Calculated properties

Within HSE06-D3(BJ)//r2SCAN+rVV10, the reaction O-H* + InMe2(dmp) → O-InMe(dmp)* + CH4 (first ligand exchange; dmp = 3-dimethylaminopropyl) on α-cristobalite SiO₂(101) surface with 4.9 single silanol groups/nm² (simulation cell of area 1.63 nm²) (remark: r2SCAN+rVV10 missed its lab check on barriers; includes a rearrangement after desorption) is found to have an overall Ea (max. rise from any state to a later state, incl. desorption) of 0.74 eV. Within BEEF-vdW on rescaled rev-vdW-DF2 geometries, O diffusion into the Ni/Si-terminated NiSi(010) surface (b < a < c setting, O coverage 1.7 nm⁻², lowest-energy site ≤ 2.15 Å deep → lowest-energy site 2.15–4.3 Å deep) (remark: not checked against measurements; the saddle leads to a state with a displaced host atom) is found to have an effective barrier for the overall process, ZPE not included of 0.66 eV. Within HSE06-D3(BJ)//r2SCAN+rVV10, the etch step (*C)3Si• + XeF2(g) → (*C)3SiF + XeF(g) (the dangling bond taking F from XeF2) on (0001)-oriented 4H-SiC in which every outermost silicon atom carries one hydrogen atom (in-plane cell area of 0.98 nm²) (remark: this method missed its lab check on barriers; no saddle was found; on the hexagonally stacked one of this polytype's two terraces; semilocal DFT tends to lower or remove radicals' barriers) is found to have an overall Ea (max. rise from any state to a later one, incl. desorption) of 0.19 eV. Within RPBE on rescaled rev-vdW-DF2 geometries, outward diffusion of H at the Pt(111) surface (the most weakly bound atom of an adsorbed layer of 10.6 H atoms/nm² (5 per cell), with the others left on the surface, from its most stable site up to 2.15 Å deep to that on the surface) (remark: not checked against measurements) is found to have an effective barrier for the overall process, ZPE not included of 0.14 eV. The ligand transfer F* + BCl3 → Cl* + BFCl2, which hands Cl to a top Sc atom (originally bonded to 5 F) on fivefold site on the (100) surface of ScF₃ (cell area 1.62 nm²) was studied in ωB97M-V//r2SCAN+rVV10 (remark: r2SCAN+rVV10 missed its lab check on barriers; a higher saddle may lie on the way; a lower path may exist; a more strongly bound state lies off this path), where its overall activation barrier including product desorption (maximum energy increase from any state to a subsequent one) equals 1.30 eV. N diffusion into the Al/Rh-terminated RhAl(110) surface (1.3 N/nm², most stable surface site → most stable subsurface site within the top 2.15 Å) was studied in rev-vdW-DF2 (remark: not checked against measurements), where its effective barrier for the overall process, ZPE not included equals 1.72 eV, its change in the energy barrier on including zero-point energy equals 0 eV and its pre-exp. factor (300 °C) equals 4e+12 s⁻¹. Within rev-vdW-DF2, out-diffusion of fluorine at the (111) face of palladium (fluorine at 1.7 atoms/nm², subsurface-to-surface, from the lowest-energy site 2.15–4.3 Å deep to the lowest-energy surface site) (remark: not checked against measurements; a host atom moved far off its site; the saddle leads to a state with a displaced host atom) is found to have an effective barrier for the overall process, ZPE not included of 0.80 eV, a change in the energy barrier on including zero-point energy of 0 eV and a pre-exp. factor (300 °C) of 2.5e+12 s⁻¹. The ligand transfer F* + GeCl4 → Cl* + GeFCl3, which hands Cl to the added Al atom (originally bonded to 5 F) on α-AlF3(01-12) with one added AlF3 unit (1.92 nm² cell) was studied in rev-vdW-DF2//r2SCAN+rVV10 (remark: r2SCAN+rVV10 missed its lab check on barriers; a higher saddle may lie on the way; a lower path may exist; the barrier may be largely the molecule's release from another site; the product has a lower form), where its overall activation barrier including product desorption (maximum energy increase from any state to a subsequent one) equals 1.21 eV. Within r2SCAN+rVV10 on rescaled rev-vdW-DF2 geometries, inward diffusion of O at the Ti(0001) surface (1.9 O atoms/nm², from its most stable site on the surface to that up to 2.15 Å deep) (remark: the same calculation in rev-vdW-DF2 missed its lab check; magnetic, but relaxed without spin) is found to have an effective barrier for the overall process, ZPE not included of 1.73 eV. Within rev-vdW-DF2, outward diffusion of F at the Si-terminated tetragonal MoSi2(112) surface (the most weakly bound atom of an adsorbed layer of 4.8 F atoms/nm² (4 per cell), with the others left on the surface, from its most stable site up to 2.15 Å deep to that on the surface) (remark: not checked against measurements; a host atom moved far off its site; the highest saddle may be that of a move along the surface; the saddle leads to a state with a displaced host atom) is found to have an effective barrier for the overall process, ZPE not included of 1.19 eV and a change in the energy barrier on including zero-point energy of -0.03 eV. The etch step *OH + *OH → *O + H2O(g) (H2O forming from OH and a neighbouring OH; once the site has reacted with 2 HCl) on bare (11̄02)-oriented α-Al₂O₃ surface (in-plane cell area of 1.22 nm²) was studied in HSE06-D3(BJ)//r2SCAN+rVV10 (remark: not checked against measurements; a better way to the gas may need less; the initial surface may have a lower form), where its overall Ea (max. rise from any state to a later one, incl. desorption) equals 3.93 eV. silicon in-diffusion at Rh(110) (1.6 Si nm⁻², incorporation from the most stable surface site into the most stable subsurface site (2.15–4.3 Å deep)) was studied in BEEF-vdW on rescaled rev-vdW-DF2 geometries (remark: not checked against measurements; a whole plane shifted sideways, so it may depend on the slab's size; the saddle leads to a state with a displaced host atom), where its effective barrier for the overall process, ZPE not included equals 3.50 eV. Within rev-vdW-DF2, out-diffusion of nitrogen at the (111) face of molybdenum (most weakly bound atom of a 9.7 atoms/nm² N adlayer (5 per cell), the rest remaining adsorbed, from its most stable site at a depth of 2.15–4.3 Å to its most stable subsurface site within 2.15 Å of the surface) (remark: not checked against measurements; the layer reconstructs the surface, and other reconstructions may be lower; a whole plane shifted sideways, so it may depend on the slab's size; the saddle leads to a state with another adatom moved) is found to have an effective barrier for the overall process, ZPE not included of 0.97 eV, a change in the energy barrier on including zero-point energy of -0.03 eV and a pre-exp. factor (300 °C) of 7.6e+12 s⁻¹. Within r2SCAN+rVV10, the ligand transfer F* + Sn(acac)2 → acac* + SnF(acac), which hands acac to a top Hf atom (originally bonded to 5 F and 1 O) on amorphous HfO2 with 6.7 F per nm² (1.19 nm² cell) (remark: this method missed its lab check on barriers; a higher saddle may lie on the way; a lower path may exist; a more strongly bound state lies off this path; one patch of a glass that a learned potential made; the saddle may be that of another motion; the surface is metastable, as it has a lower form) is found to have an overall activation barrier including product desorption (maximum energy increase from any state to a subsequent one) of 1.05 eV. Within RPBE//r2SCAN+rVV10, the etch step *Zr + *OH + HF(g) + H2O(g) → *Zr-F + H2O(g) + H2O(g) (HF turning OH into H2O, with H2O as the proton's relay) on hydroxyl-covered monoclinic ZrO₂(001) bearing 7.5 μ-OH per nm² (in-plane cell area of 1.07 nm²) (remark: not checked against measurements; a better way to the gas may need less; the barrier may be largely the molecule's release from another site) is found to have an overall Ea (max. rise from any state to a later one, incl. desorption) of 0.41 eV. inward diffusion of O at the Si-terminated C49-TiSi2(021) surface (axes a < c < b, the most weakly bound atom of an adsorbed layer of 9.8 O atoms/nm² (8 per cell), with the others left on the surface, from its most stable site up to 2.37 Å deep to that 2.37 to 4.73 Å deep) was studied in BEEF-vdW on rescaled rev-vdW-DF2 geometries (remark: not checked against measurements; the real surface would probably be partly covered by its own adatoms; the layer reconstructs the surface, and other reconstructions may be lower; a whole plane shifted sideways, so it may depend on the slab's size; metastable, as a structure with another adatom moved lies over 1 eV lower), where its effective barrier for the overall process, ZPE not included equals 1.76 eV. Within rev-vdW-DF2//r2SCAN+rVV10, the etch step *CoCl + *Cl → CoCl2(g) (the Co is an adatom, and takes Cl from the terrace) on Co(0001) with 4.8 Cl per nm² on its terrace (0.84 nm² cell) (remark: not checked against measurements; a lower path may exist; the open-shell product is less sure; the saddle may be that of another motion) is found to have an overall activation barrier including product desorption (maximum energy increase from any state to a subsequent one) of 3.13 eV. Within r2SCAN+rVV10 on rescaled rev-vdW-DF2 geometries, out-diffusion of chlorine at the (100) face of copper (chlorine at 1.7 atoms/nm², subsurface-to-surface, from the lowest-energy site 2.15–4.3 Å deep to the lowest-energy surface site) (remark: not checked against measurements; metastable, as a structure with a displaced host atom lies over 1 eV lower; a lower route may have been missed; the saddle leads to a state with a displaced host atom) is found to have an effective barrier for the overall process, ZPE not included of 0.10 eV. Within RPBE//r2SCAN+rVV10, the ligand transfer F* + SiHCl(CH3)2 → Cl* + SiHF(CH3)2, which hands Cl to a top Li atom (originally bonded to 5 F) on LiF(100) slab (cell area 1.18 nm²) (remark: r2SCAN+rVV10 missed its lab check on barriers; the product has a lower form; the saddle covers only part of the step) is found to have an overall activation barrier including product desorption (maximum energy increase from any state to a subsequent one) of 1.38 eV. Within rev-vdW-DF2//r2SCAN+rVV10, the reaction Cl(g) + H* → HCl(g) (abstraction by a radical) at a surface Ge atom on H-terminated Ge(001)-(2×1) (surface supercell of 2.56 nm²) (remark: r2SCAN+rVV10 missed its lab check on barriers; no saddle was found; the barrier from the intact adsorbed state is unknown; the path is probably at a poor site) is found to have an effective energy barrier including the desorption step (largest climb from any state to any later state) of 0.21 eV. O diffusion into the Al/Ru-terminated RuAl(110) surface (1.3 O/nm², most stable surface site → most stable subsurface site within the top 2.15 Å) was studied in r2SCAN+rVV10 on rescaled rev-vdW-DF2 geometries (remark: not checked against measurements; the slab may have a lower magnetic state), where its effective barrier for the overall process, ZPE not included equals 2.23 eV. The etch step *Si + *NH2 + HBr(g) → *Si-Br + NH3(g) (HBr turning NH2 into NH3; once the site has reacted with 2 HBr) on pristine (0001) facet of β-phase Si₃N₄ (in-plane cell area of 1.50 nm²) was studied in RPBE//r2SCAN+rVV10 (remark: not checked against measurements; a higher saddle may lie on the way; a ligand bridges two atoms, which the equation doesn't show; includes a rearrangement after desorption; the surface is metastable, as it has a lower form), where its overall Ea (max. rise from any state to a later one, incl. desorption) equals 1.19 eV. Within RPBE//r2SCAN+rVV10, the reaction N-H* + Ta(NtBu)(NEtMe)3 → N-Ta(NtBu)(NEtMe)2* + HNEtMe (first ligand exchange) on θ-TaN(0001), with a full layer of NH in the places of the next N (surface supercell of 0.89 nm²) (remark: r2SCAN+rVV10 missed its lab check on barriers; a higher saddle may lie on the way; crowded by its periodic images; includes a rearrangement after desorption; its electronic state is in doubt) is found to have an effective energy barrier including the desorption step (largest climb from any state to any later state) of 3.60 eV. outward diffusion of O at the stepped Ir(211) surface (the most weakly bound atom of an adsorbed layer of 5.5 O atoms/nm² (4 per cell), with the others left on the surface, from its most stable site 2.15 to 4.3 Å deep to that up to 2.15 Å deep) was studied in RPBE on rescaled rev-vdW-DF2 geometries (remark: not checked against measurements), where its effective barrier for the overall process, ZPE not included equals 1.98 eV. The etch step *In + *OH + HF(g) → *In-F + H2O(g) (HF turning OH into H2O) on hydroxylated bixbyite-type In₂O₃(111), 3.4 bridging OH/nm² (in-plane cell area of 1.78 nm²) was studied in rev-vdW-DF2//r2SCAN+rVV10 (remark: not checked against measurements; a higher saddle may lie on the way; includes a rearrangement after desorption; no saddle was found; the barrier from the intact adsorbed state is unknown), where its overall Ea (max. rise from any state to a later one, incl. desorption) equals 0.77 eV. Within RPBE on rescaled rev-vdW-DF2 geometries, migration of the F atom deeper into Mo₃Si at its Si-terminated (110) surface (10.3 fluorine adatoms per square nanometer (7 per cell), all left on the surface but the most weakly bound, which moves from its best surface site to its best buried site no deeper than 2.15 Å) (remark: not checked against measurements; metastable, as a structure with another adatom moved lies lower; the saddle leads to a state with another adatom moved) is found to have an effective barrier for the overall process, ZPE not included of 5.21 eV. The etch step (*Ge)GeF3 + HCl(g) → *GeH + GeClF3(g) (HCl breaking the last Ge-Ge back bond; once the site has reacted with 2 F2) on Ge(100)-(2×1), with one F on each dimer atom (1.28 nm² cell) was studied in RPBE//r2SCAN+rVV10 (remark: r2SCAN+rVV10 missed its lab check on barriers; a better way to the gas may need less; other bonds change too), where its overall Ea (max. rise from any state to a later one, incl. desorption) equals 1.76 eV. migration of the O atom deeper into IrSi at its Si-terminated (011) surface (b < a < c setting, least strongly bound atom of a 5.1 nm⁻² O adlayer (4/cell), the rest staying adsorbed, lowest-energy surface site → lowest-energy site ≤ 2.15 Å deep) was studied in rev-vdW-DF2 (remark: not checked against measurements; the layer reconstructs the surface, and other reconstructions may be lower; metastable, as a structure with a displaced host atom lies lower; a whole plane shifted sideways, so it may depend on the slab's size; the saddle leads to a state with another adatom moved), where its effective barrier for the overall process, ZPE not included equals 1.30 eV.